Calculated properties

crystal	symmetry	case	method	remark	highest Γ-point phonon frequency [cm^-1]
ScNi	Pm-3m	-	r2SCAN	without LO-TO splitting	201
HfAsSb	P4/nmm	-	r2SCAN	without LO-TO splitting	206
Y3AlO	Pm-3m	-	WC	without LO-TO splitting	434
Hf2GaBi3	P-4m2	-4.5% biaxial strain in the (001) plane, other dimensions held	PBEsol	without LO-TO splitting	219
Cu2HgSiS4	Pc	+3% shear strain between [001] and [010]	CHGNet 0.3.0 (machine-learned potential)	without LO-TO splitting	382
Ga3BAsSb2P	Pm	-	LDA	without LO-TO splitting	648
ordered Ga0.5Al1.5NSb	P-4m2	-	PET-MAD-S 1.6 (machine-learned potential)	without LO-TO splitting	697
BaCuAs	P-6m2	fixed BaCuP cell	PBEsol	without LO-TO splitting	235
Sr2AuO2Br	R-3m	-	BEEF-vdW	without LO-TO splitting	542
LiHfRhPb	F-43m	-	LDA	without LO-TO splitting	376
K3GeSe3	C2/m	-	PBEsol	without LO-TO splitting	291
Zr2CN4	P-3m1	-	PBEsol	without LO-TO splitting	2104
TiCo2Al2	I4/mmm	at 2 gigapascals	EAM (force field)	without LO-TO splitting	309
ordered RuGe0.25Si0.75	R3	at 8 gigapascals	r2SCAN	without LO-TO splitting	453
L12 Pt3Cd	-	-	AM05	without LO-TO splitting	196
Ca2SnSe3	P-3m1	-	PBEsol	without LO-TO splitting	246